With HSE06, we obtain for Cr at the Ta position in orthorhombic strontium bismuth tantalum oxide (Cmc2$_1$) a distance from the Cr atom to its nearest neighbour, O (charge +1) of 1.61 Å, a displacement of the Cr atom from the lattice site (charge +1) of 0.23 Å, a distance from the Cr atom to its nearest neighbour, O (charge 0) of 1.59 Å, a displacement of the Cr atom from the lattice site (charge 0) of 0.13 Å, a distance from the Cr atom to its nearest neighbour, O (charge -1) of 1.73 Å and a displacement of the Cr atom from the lattice site (charge -1) of 0.02 Å.